Computed values

Crystal & Symmetry & Case & experiment & Theory & Result \\
\hline
Au2HgIn2Sn & R3m & - & - & r²SCAN & formation enthalpy -0.2 eV per atom \\
perovskite VMnO$_{3}$ & - & - & - & HSE06 & calculated energy gap 0.8 eV \\
Cu2CdSnTe2S2 & C2 & - & - & r2SCAN+rVV10, at 300 K with vibrations & mean atomic volume at room temperature (r²SCAN, lattice vibrations included) 25.23 Å3/atom \\
Rb2InGe4As7 & Cm & - & - & r2SCAN+rVV10 & formation enthalpy -0.3 eV per atom \\
GeS2 & Fdd2 & - & GeS2 (amorphous): shear modulus 6.06 GPa (glass, listed for glass transition range), Young's modulus 20 GPa & r²SCAN & shear modulus 9 GPa; elastic modulus 22 GPa \\
(111) cubic Pd$_{20}$Mn$_{3}$P$_{6}$ surface & Fm$\bar{3}$m & - & - & r²SCAN & electron work function 4.8 eV \\
CaCuGe & P-6m2 & - & - & G0W0@r2SCAN & G0W0 electron lifetime at 2 eV 6.6 fs; G₀W₀ IMFP for 2 eV electrons 4.0 nm; G₀W₀ IMFP for 5 eV electrons 1.0 nm; G0W0 quasiparticle lifetime of holes 2 eV below the Fermi level 3.7 fs; hole IMFP at 2 eV (G0W0) 2.2 nm \\
cubic HgY & Pm$\bar{3}$m & - & - & r²SCAN & shear modulus 31 GPa; elastic modulus 81 GPa \\
orthorhombic AlRhCa & Pbcm & - & - & linear response in r2SCAN & electron-phonon mass enhancement parameter λ at the r2SCAN level, after any spin-orbit coupling correction 0.59 \\
rhombohedral BiLuO$_{3}$ & R3c & - & - & r2SCAN with independent particles and HSE06's gap, at 589 nm & double refraction at 589 nm (if that is longer than the direct-gap wavelength) 0.018; n at 589 nm (for ħω < direct E$_{g}$) 2.21 \\
La2MgSnO6 & P21/c & - & - & HSE06 & lattice thermal conductivity κ$_{a}$ at room temperature (Boltzmann transport, HSE06 hybrid functional) 4.76 W/m-K; lattice thermal conductivity κ$_{b}$ at room temperature from HSE06 BTE calculations 4.01 W/m-K; HSE06 κ$_{ph}$(300 K) along the crystallographic c axis from the Peierls–Boltzmann equation 4.58 W/m-K; Λ at κ$_{cum}$/κ$_{L}$ = 0.5 (HSE06 phonon BTE, 300 K) 58.9 nm; HSE06-BTE average κ$_{lat}$ at room temperature with no isotope scattering 4.51 W/m-K; HSE06-BTE ratio of four-phonon to total scattering for heat-conducting modes at room temperature 5.6 % \\
BaZn2O3 & Pna21 & - & - & r²SCAN & shear modulus 32 GPa; elastic modulus 85 GPa \\
Cs3Sn2I7 & I4/mmm & - & - & PBE0 & calculated smallest direct gap 1.62 eV; mass density 4.12 g/cm³; energy relative to competing phases 10 meV per atom \\
orthorhombic SiSe & Cmc2$_{1}$ & - & - & HSE06 & N$_{v}$*K* (electrons, HSE06) 2.5; HSE06 electron effective mass along the lightest direction 0.18 m₀; largest principal electron effective mass (HSE06) 5.42 m₀; HSE06 minimum direct CB1–CB2 splitting near the CBM 1.14 eV; assured electron complexity factor (HSE06) 2.5; assured HSE06 electron DOS effective mass 0.72 m₀ \\
tetragonal CdMg$_{4}$Se$_{5}$ & I$\bar{4}$ & temperature: 600, bands: hse06, carriers: electrons, doping: 19 & - & phonons at Γ and the response to a field (r2SCAN+rVV10) & low-frequency dielectric constant used as input to AMSET 7.1; effective polar optical phonon energy ħω_po 36 meV \\
Sr3MgNb2O9 & P-3m1 & - & - & r²SCAN & net spin moment 0.0 Bohr magnetons per atom \\
monoclinic AgP$_{2}$ & P2$_{1}$/c & - & - & r²SCAN & shear modulus 29 GPa; elastic modulus 78 GPa \\
Fe6Ga & R-3m & - & - & r2SCAN+rVV10 & formation enthalpy -0.1 eV per atom \\
cubic In$_{2}$Y$_{6}$O & Fm$\bar{3}$m & - & - & r2SCAN+rVV10 & solar absorption efficiency of a flat surface 46 %; visible light transmittance of a film 200 nm thick 0.00 %; −ε′/ε″ (555 nm) 0.29; 555 nm reflectivity 53 % \\
monoclinic InAsSe & Pm & - & - & HSE06 & calculated energy gap 1.5 eV \\
orthorhombic GaBaF$_{5}$ & P2$_{1}$2$_{1}$2$_{1}$ & - & - & r²SCAN & calculated energy gap 7.1 eV \\
orthorhombic GaGeBr & Cmcm & - & - & HSEsol & calculated energy gap 0.9 eV \\
monoclinic AlRbP & C2/m & - & - & r2SCAN+rVV10 & mass density 3.13 g/cm³; energy relative to competing phases 54 meV per atom; cohesion energy 3.30 eV per atom \\
orthorhombic CuGd$_{3}$O$_{6}$ & Amm2 & - & - & r2SCAN+U & calculated smallest direct gap 0.88 eV; calculated band gap including spin-orbit coupling 0.51 eV \\